First-principles data

At the B3PW91 level, KRbMnF5 (space group Pmmm) (remark: doubtful: it includes the strain energy of another functional's geometry) shows an enthalpy of mixing ΔH_mix from the P4/mmm end members Rb2MnF5 and K2MnF5 of -0.375 meV atom⁻¹.